Simulation summary

A nanosheet of monoclinic HfS2Br2 in C2/m (2L) was studied in rev-vdW-DF2, where its calculated Eg (direct) equals 1.743 eV.
The point defect Bi_Nb (12-fold site) in tetragonal niobium telluride Nb5Te4 in I4/m (1 out of 15) was studied in r²SCAN, where its near-Fermi-level density of states (DOS, window half-width ≈ 0.4 eV) equals 0.408 states/eV per atom.
The point defect P_As (3-fold site) in rhombohedral As4Se3 in R-3m (1 out of 28) was studied in HSE06+D3(BJ) (remark: doubtful: the k-points may have missed a band edge, or a crossing of bands), where its calculated occupied-unoccupied gap equals 0.191 eV.
The point defect Cr_Pt^× in tetragonal Cr-Mn-Pt compound CrMn2Pt in P4/mmm (32-atom supercell, elemental reference states) was studied in GGA-PBEsol (remark: doubtful), where its E_f equals 1.78 eV.